First-principles data

HISS gives rhodium replacing silicon (Rh_Si) in zinc blende SiC (net spin 1 μB at charge 0 and 2 μB at charge -1) (remark: such values missed their lab check) a full width at half maximum of the emission band at 0 K for hole capture at charge -1 of 0.35 eV.